Computed values

Within Pollmann-Büttner model on r2SCAN+rVV10, with the ions' screening, RbTlI2 (P4/mmm) is found to have a binding energy of the direct exciton including lattice screening of 0.0926 eV and a direct-exciton radius r$_{exc}$ including lattice polarization of 11.4 Å.

Within Pollmann-Büttner model on r2SCAN+rVV10, with the ions' screening, orthorhombic NaLiTe (Pnma) is found to have a binding energy of the direct exciton including lattice screening of 0.0416 eV and a direct-exciton radius r$_{exc}$ including lattice polarization of 18.4 Å.